With r2SCAN meta-GGA, we obtain for the fcc Cu(111)/TaN(111)/fcc Cu(111) junction with 7 atomic layers of N-terminated rock-salt TaN (bottom-up layer order, 13:9:13 surface meshes in the common cell, largest strain 1.5%, in-plane misorientation of close-packed rows 14° between layers 1 and 2 and 14° between layers 2 and 3, crystal axes of the two leads aligned) (remark: an idealized interface; a layer is distorted or partly rebuilt) an interlayer spacing (between the TaN and the upper Cu) of 1.97 Å, a shortest N-Cu distance (between the TaN and the upper Cu) of 1.98 Å and a shortest Ta-Cu distance (between the TaN and the upper Cu) of 2.67 Å.
Calculations on the Al-terminated θ-CuAl2(110) / 2 atomic planes of rock-salt TiN(001) / Al-terminated θ-CuAl2(110) junction (bottom-to-top order, 5:12:5 commensurate interface supercell (surface cells per layer), max. strain 2.8%, layer-to-layer twist of close-packed rows 16°, then 16°) with r2SCAN meta-GGA (remark: an idealized interface) yield an interlayer spacing (between the TiN and the upper CuAl2) of 2.19 Å, a shortest N-Al distance (between the TiN and the upper CuAl2) of 1.86 Å, a shortest N-Cu distance (between the TiN and the upper CuAl2) of 1.98 Å, a shortest Ti-Al distance (between the TiN and the upper CuAl2) of 2.73 Å and a shortest Ti-Cu distance (between the TiN and the upper CuAl2) of 2.70 Å.
Calculations on the bcc Mo(110) / 4 atomic planes of bcc Ta(110) / hcp Ru(0001) junction (bottom-to-top order, 5:5:6 commensurate interface supercell (surface cells per layer), max. strain 2.6%, layer-to-layer twist of close-packed rows 0°, then 19°) with r2SCAN meta-GGA (remark: an idealized interface) yield an interlayer spacing (between the Ta and the upper Ru) of 2.33 Å and a shortest Ta-Ru distance (between the Ta and the upper Ru) of 2.51 Å.
Calculations on the MnP-type NiSi(010) / one sheet of h-BN / MnP-type NiSi(010) junction (stack given bottom to top, 3:16:3 coincidence cells, strain up to 2%, sequential in-plane rotations 10° then 10° of the close-packed rows relative to the layer below, sheet referenced to its zigzag rows) with r2SCAN+rVV10 (remark: an idealized interface; a layer is distorted or partly rebuilt; a lower structure may exist) yield an interlayer spacing (between the h-BN and the upper NiSi) of 3.31 Å, a shortest B-Si distance (between the h-BN and the upper NiSi) of 3.17 Å, a shortest B-Ni distance (between the h-BN and the upper NiSi) of 2.71 Å, a shortest N-Si distance (between the h-BN and the upper NiSi) of 2.95 Å and a shortest N-Ni distance (between the h-BN and the upper NiSi) of 2.15 Å.
With r2SCAN meta-GGA, we obtain for the bcc Mo(110) / 1 atomic plane of rock-salt TiN(001) / bcc Mo(110) junction (bottom-to-top order, 7:5:7 commensurate interface supercell (surface cells per layer), max. strain 2.6%, layer-to-layer twist of close-packed rows 9°, then 9°) (remark: an idealized interface; a layer is distorted or partly rebuilt) an interlayer spacing (between the TiN and the upper Mo) of 2.38 Å, a shortest N-Mo distance (between the TiN and the upper Mo) of 2.08 Å and a shortest Ti-Mo distance (between the TiN and the upper Mo) of 2.64 Å.
With r2SCAN meta-GGA, we obtain for the fcc Rh(111) / 1 atomic plane of rock-salt TiN(001) / fcc Rh(111) junction (listed from the bottom up, matched at 16:11:16 surface cells, strained by up to 1.6%, each crystal's close-packed rows turned from the last one's by 4° then 4°, the two leads twinned) (remark: an idealized interface) an interlayer spacing (between the lower Rh and the TiN) of 2.31 Å, a shortest Rh-N distance (between the lower Rh and the TiN) of 2.21 Å and a shortest Rh-Ti distance (between the lower Rh and the TiN) of 2.44 Å.
Calculations on 7 atomic layers of N-terminated rocksalt TiN(111) between CsCl-type RuSi(110) leads (bottom-to-top order, 7:11:7 commensurate interface supercell (surface cells per layer), max. strain 2.6%, layer-to-layer twist of close-packed rows 17°, then 17°) with r2SCAN meta-GGA (remark: an idealized interface) yield an interlayer spacing (between the TiN and the upper RuSi) of 1.70 Å, a shortest N-Si distance (between the TiN and the upper RuSi) of 1.73 Å, a shortest N-Ru distance (between the TiN and the upper RuSi) of 2.03 Å, a shortest Ti-Si distance (between the TiN and the upper RuSi) of 2.99 Å and a shortest Ti-Ru distance (between the TiN and the upper RuSi) of 2.73 Å.
Calculations on the fcc Ir(111) / Si-terminated fluorite NiSi2(111) junction (bottom-to-top order, 13:7 surface-cell match, maximum strain 1.4%, 5° twist between close-packed rows of successive crystals) with r2SCAN meta-GGA (remark: an idealized interface) yield an interlayer spacing (between the lower Ir and the upper NiSi2) of 1.93 Å, a shortest Ir-Si distance (between the lower Ir and the upper NiSi2) of 2.25 Å and a shortest Ir-Ni distance (between the lower Ir and the upper NiSi2) of 2.73 Å.